| compound | case | theory | normal stress under 14.25% tensile strain [GPa] |
|---|---|---|---|
| Σ3 (55-1)/(117)[1-10] asymmetric tilt grain boundary in fcc Cu | 0 K tensile test normal to the GB at fixed cross section, bicrystal model with 53 sites, 2.5 Å smallest width and 13 Å GB spacing, plane waves up to 450 eV, elongation relative to the clean bicrystal, tension positive | PBEsol | 16.0 |